## underdense amorphous InGaZnO<sub>4</sub> of density 4.75 g/cm³, hydroxyl's O at interstitial H (charge +1)
r2SCAN with half a core hole results
remark: such values missed their lab check; a learned potential made the glass; some sites aren't minima in HSE06; some sites include a lasting rearrangement of the glass
centroid of the O K-edge absorption (over 528 to 548 eV, with 1 eV broadening, calibrated to ZnO's measured peak, mean over the 3 sites where it's bonded to 2 In and 1 Ga): 540.30 eV
centroid of the O K-edge absorption (over 528 to 548 eV, with 1 eV broadening, calibrated to ZnO's measured peak, mean over the 3 sites where it's bonded to 3 In): 539.83 eV
centroid of the O K-edge absorption (over 528 to 548 eV, with 1 eV broadening, calibrated to ZnO's measured peak, mean over the 3 sites where it's bonded to 1 In and 1 Ga): 540.21 eV
centroid of the O K-edge absorption (over 528 to 548 eV, with 1 eV broadening, calibrated to ZnO's measured peak, mean over the 4 sites where it's bonded to 1 In, 1 Ga and 1 Zn): 539.95 eV
centroid of the O K-edge absorption (over 528 to 548 eV, with 1 eV broadening, calibrated to ZnO's measured peak, mean over the 7 sites where it's bonded to 1 In and 2 Zn): 539.99 eV

## amorphous In-Ga-Zn oxide (In:Ga:Zn = 1:1:2), hydroxyl's O at interstitial H (charge +1)
LAK with a full core hole on r2SCAN geometries results
remark: such values missed their lab check; a learned potential made the glass; some sites include a lasting rearrangement of the glass
centroid of the O K-edge absorption (over 528 to 548 eV, with 1 eV broadening, calibrated to ZnO's measured peak, highest of 34 sites): 539.96 eV
scatter (1σ) of the centroid of the O K-edge absorption (over 34 sites): 0.26 eV
centroid of the O K-edge absorption (over 528 to 548 eV, with 1 eV broadening, calibrated to ZnO's measured peak, mean over the 4 sites where it's bonded to 1 Ga and 1 Zn): 539.27 eV
centroid of the O K-edge absorption (over 528 to 548 eV, with 1 eV broadening, calibrated to ZnO's measured peak, mean over the 7 sites where it's bonded to 2 In and 1 Zn): 539.12 eV
centroid of the O K-edge absorption (over 528 to 548 eV, with 1 eV broadening, calibrated to ZnO's measured peak, mean over the 3 sites where it's bonded to 1 In and 1 Ga): 539.47 eV
centroid of the O K-edge absorption (over 528 to 548 eV, with 1 eV broadening, calibrated to ZnO's measured peak, mean over the 3 sites where it's bonded to 1 In, 1 Ga and 1 Zn): 539.65 eV